Computed values

When interstitial O (charge -2; 4.4 Å into the amorphous InGaZnO4 from the interface; nearest its centre are O at 0.0 Å, Ga at 1.9 Å and Ga at 1.9 Å) in a stack of a-SiO<sub>2</sub>/a-InGaZnO<sub>4</sub> stack is calculated with PBEsol on HSE06 geometries (remark: atoms' shifts narrowly missed their lab check; one small model of the interface; atoms move off their sites), the defect-induced initial-state Ga 2p binding-energy shift for one atom 1.9 Å from the defect center (lower-valued of 2 site types at that distance) is -0.90 eV, the change in Ga 2p binding energy on introducing the defect (initial-state model, single atom, higher in value of 2 kinds of site 1.9 Å from the defect centre) is -0.60 eV, the initial-state shift in the 3d binding energy of one indium atom caused by the defect centered 2.1 Å away is -0.16 eV, the initial-state shift in the 2p binding energy of one zinc atom caused by the defect centered 2.1 Å away is -0.50 eV, the initial-state contribution to the defect-induced O 1s binding-energy shift ΔE<sub>B</sub> of an individual atom 2.6 Å from the defect center (algebraically 3rd highest of 3 distinct shifts at that distance) is -1.53 eV and the defect-induced chemical shift of the oxygen 1s binding energy (initial state, one atom, 2nd highest value among 3 environments at 2.6 Å from the defect centre) is -0.75 eV.
When Fe on Ga's site with added H (charge +1; spin moment 5 μB; 1.6 Å into the amorphous InGaZnO4 from the interface; nearest its centre are Zn at 1.5 Å, O at 1.6 Å and O at 2.0 Å) in a stack of amorphous Al2O3 on amorphous InGaZnO4 is calculated with PBEsol on HSE06 geometries (remark: atoms' shifts narrowly missed their lab check; one small model of the interface), the initial-state shift in the 2p binding energy of one gallium atom caused by the defect centered 2.7 Å away is 0.25 eV, the initial-state shift in the 2p binding energy of one gallium atom caused by the defect centered 3.1 Å away is 0.61 eV, the initial-state shift in the 2p binding energy of one aluminum atom caused by the defect centered 3.8 Å away is 0.38 eV, the initial-state shift in the 1s binding energy of one oxygen atom caused by the defect centered 3.8 Å away is 0.30 eV, the defect-induced initial-state O 1s binding-energy shift for one atom 3.9 Å from the defect center (lower-valued of 2 site types at that distance) is 0.31 eV and the change in O 1s binding energy on introducing the defect (initial-state model, single atom, higher in value of 2 kinds of site 3.9 Å from the defect centre) is 0.67 eV.